## amorphous In-Ga-Zn-O (In:Ga:Zn = 1:4:1), O atom (bonded to 1 In and 2 Ga; 2.84 Å from the defect) at an O vacancy (charge +2; the missing O was bonded to 1 In and 2 Ga; nearest metals In at 1.8 Å, Ga at 2.2 Å, Ga at 2.5 Å, In at 3.2 Å and Ga at 3.5 Å)
r2SCAN results
remark: not checked against measurements; a learned potential made the glass; includes a lasting rearrangement of the glass; without the cell's charged background, about 0.2 eV higher per unit of positive charge; with the core hole its sign may differ
initial-state O 1s binding-energy shift (relative to its element's mean in the defect-free film): -0.29 eV
initial-state O 1s binding-energy shift (relative to the same atom without the defect): 0.20 eV

## cubic SrTiO3 (Pm-3m) with Ce on 12.5% of the Ti sites (2.1×10²¹ cm⁻³), periodic array of neutral dopants, at the undoped r2SCAN lattice, no spin-orbit coupling
HSE06 on r2SCAN geometries results
remark: not checked against measurements; forms that distort the whole host were lower
mean energy of the Ce f level in the conduction band (above the valence band edge): 5.55 eV
bottom of the Ce f level in the conduction band (above the valence band edge): 5.07 eV
top of the Ce f level in the conduction band (above the valence band edge): 6.14 eV
filling of the Ce f level in the conduction band: 0.0 %
share on Ce of the Ce f level in the conduction band: 65 %

## (10-10) face of α-quartz SiO2 carrying 7.6 vicinal silanol groups per nm², etch step (*O)3SiF + HF(g) + NH3(g) → (*O)2SiF2 + *OH + NH3(g) (HF breaking the Si-O back bond, with NH3 as the proton's relay), 1.31 nm² cell
HSE06-D3(BJ)//r2SCAN+rVV10 with a ωB97M-V cluster correction results
remark: not checked against measurements; a better way to the gas may need less; the reference surface relaxed to a lower form
desorption energy of the gaseous product: 0.33 eV

## clean Ge(001)-2x1, reaction GeH3Cl(g) → GeH3* + Cl* (dissociative adsorption; the two halves go to facing atoms of two dimer rows) at whichever two nearby dimer atoms give the lowest path (bare Ge and bare Ge), 2.56 nm² cell
HSE06-D3(BJ)//r2SCAN+rVV10 results
remark: not checked against measurements
adsorption energy before reaction (negative if bound): -0.67 eV
reaction energy (from the separated reactants to the product): -1.63 eV
reaction energy (from the separated reactants to the product, at the best site found): -1.99 eV

## Si vacancy with added H near the interface of SiO2 on Si0.75Ge0.25(001) strained to Si, 3.5 Å into the Si0.75Ge0.25 from interface 1
r2SCAN results
remark: one site in one model; a nearby site is lower; a lower state of another sort isn't counted; the defect moves or rebonds away from this site; not checked against measurements
binding energy (positive if bound) relative to a free H atom (charge +1 before and after): 3.58 eV
binding energy (positive if bound) relative to a free H atom (Fermi level at the CBM of Si0.75Ge0.25): 3.55 eV

## GaSb (F-43m) with Ge on 3.12% of the Sb sites (5.5×10²⁰ cm⁻³), periodic array of neutral dopants, at the undoped r2SCAN+rVV10 lattice, site symmetry -43m
r2SCAN results
remark: not checked against measurements
mean nearest-neighbor distance of Ge: 2.458 Å
displacement of Ge from the lattice site: 0.00 Å
mean nearest-neighbor distance of the replaced atom in the undoped host: 2.643 Å

## clean Rh(111) surface, band of the symmetric N-H stretch of NH2 bonded to two Rh (2 modes per cell) at the reacting site after the step N2H4 → NH2* + NH2* (N2H4 dissociates at its N-N bond), 1.0 nm² cell
PBEsol results
remark: the product may have lower forms
mean length of the stretching bonds: 1.027 Å

## SiClI3 adsorbed on Mo/Si-terminated tetragonal MoSi2(110)
optB88-vdW//rev-vdW-DF2 results
remark: the same calculation in rev-vdW-DF2 missed its lab check
adsorption energy (negative if bound): -3.15 eV
formation energy (against HCl(g), SiH4(g), HI(g) and H2(g)): -5.99 eV

## 6-atom iron cluster supported on monolayer PtSe2 in the 1T phase, unreacted with the surface
r2SCAN+rVV10 results
remark: this method missed its lab check; a larger cell may hold a lower, longer shape; rests on an intact structure that is metastable against reacting with the surface; the flat form may be barely stable, or a saddle; the flat form isn't level
energy of the heaped or upright form less the flat-lying form: -0.19 eV

## MoCl5 adsorbed on hydroxylated bixbyite Y2O3(111), with 3.1 bridging OH per nm², coverage 0.52 per nm², intact
rev-vdW-DF2//r2SCAN+rVV10 results
remark: not checked against measurements; at best metastable, as a reacted form is lower in r2SCAN+rVV10; a bond of the surface opens
adsorption energy (negative if bound): -3.49 eV

## amorphous In-Ga-Zn-O (In:Ga:Zn = 3:1:1), O vacancy holding one H (charge 0; as H on metal; the missing O was bonded to 2 In and 2 Zn; nearest metals Zn at 1.8 Å, In at 2.1 Å, Zn at 2.5 Å, In at 2.5 Å and Zn at 3.7 Å)
HSE06 results
remark: not checked against measurements; a learned potential made the glass; a separate and much higher structure than the next lower charge's; it may ionize in a larger cell
energy relative to the mean of the two neighbouring charge states (positive if this form is never stable): 2.08 eV

## Nb4N3 (I4/mmm, #139), vacancy-assisted Bi migration, on Nb's site, paired with a vacancy of Nb, rich limits set by the pure elements or spontaneous vacancies, ignoring other compounds
r2SCAN results
remark: this method missed its lab check; diffusion in real samples may be far faster
activation energy of diffusion with equilibrium vacancies (Nb-rich): 4.79 eV
activation energy of diffusion with equilibrium vacancies (N-rich): 3.17 eV

## bilayer MoSSe with the Se–Se interface (S–Mo–Se/Se–Mo–S) and AbA BcB stacking, under a vertical pressure of 4 GPa, sites lettered from the bottom, anions in capitals
optB86b-vdW results
remark: not checked against measurements
valence band maximum relative to the vacuum above: -5.868 eV
conduction band minimum relative to the vacuum above: -4.778 eV

## gas-phase ligand substitution of ReF6 with SiH3N(CH3)2, giving Re(N(CH3)2)F5 and releasing SiH3F
ωB97M-V on a saddle from the learned potential OrbMol-v2 results
remark: not checked against measurements; DFT didn't confirm this saddle; strong spin-orbit coupling is left out
transition-state electronic energy relative to the separated reactants (doublet path): -22.8 kJ/mol

## OH/H2O-terminated GaN(0001) (3:1, one ligand on every top Ga) after HCl adsorption at 5.7 nm⁻², removal of one surface atom as NH3(g), 1.05 nm² cell
r2SCAN+rVV10 results
remark: not checked against measurements; a rebuilt layer, which a real surface needn't reach; an upper bound; the polar slab has an unscreened field; the starting surface has a lower form
removal energy (at the easiest site found, with any ligands taken from the surface): 1.60 eV

## gas-phase dissociative electron attachment e⁻ + YEt2(OH) → YEt2⁻ (rearranged) + OH
PBE0-D3(BJ)//ωB97X-D3(BJ) results
remark: not checked against measurements
thermochemical threshold energy at 0 K: 4.64 eV